Computed values

Task: estimate the r2SCAN+rVV10 result for polar orthorhombic (Pca21) ZrO2 (-1% biaxial strain in the (011) plane of the film).
Answer: effective coordination number of Zr 6.8, average length of bonds to Zr 2.141 Å, effective coordination number of O 3.4 and average length of bonds to O 2.139 Å